DFT results

Q: What does CAM-B3LYP give for rock-salt BaTe?
A: The calculated band gap Eg is 5.06 eV.

Task: estimate the DFT (PBEsol) result for Rb6H4IBr (space group C2/m).
Answer: VRH shear modulus G 7.03 GPa, Young's modulus E in the Hill approximation 17.43 GPa, polycrystalline Poisson's ratio ν (Hill average) 0.241, longitudinal sound velocity vl (polycrystalline) 2.567 km s⁻¹ and aggregate shear-wave velocity VS 1.500 km s⁻¹

Task: estimate the r2SCAN meta-GGA result for BaSrLa4Cd2O10 (space group I422, no. 97).
Answer: ΔHf -2.89 eV per atom

Q: What does PBE0+SOC give for Ba2AgAuO4 (space group C2/m) (+1.12% shear strain between [100] and [001])?
A: The frequency of the lowest Γ-point optical mode (negative values denote imaginary frequencies) is 44.91 cm⁻¹.